formula & space group & system & theory & result \\
\hline
TaMgLaSrN$_4$ & No. 14 & temperature: 300 & Boltzmann equation in PET-OMat, on a structure that the potential relaxed and DFT didn't & mean phonon thermal conductivity κ$_{ph}$ at room temperature from the Peierls-Boltzmann equation with a learned interatomic potential 3.86 W/mK; largest principal value of the lattice thermal conductivity tensor at room temperature (machine learning interatomic potential, phonon BTE) 4.68 W/mK; LTC in the most thermally resistive direction at room temperature from the phonon Boltzmann equation with MLIP force constants 2.68 W/mK; ratio of maximum to minimum directional lattice thermal conductivity at room temperature from the Boltzmann transport equation with a machine learning interatomic potential 1.75; Tr(κ$_L$)/3 of the isotope-pure crystal at room temperature from the phonon Boltzmann equation with an ML interatomic potential 3.87 W/mK; MLIP-predicted mean relative line width of the phonon modes at room temperature from the Peierls-Boltzmann equation 1.97 % \\
CdPbRb$_2$Br$_4$Cl$_2$ & No. 14 & wavelength: 266, thickness: 1200, diameter: 40, bias: 3, gap: HSE06, bands: semilocal & HSE06, with r2SCAN's spin-orbit correction & calculated photodiode E$_g$ 3.09 eV \\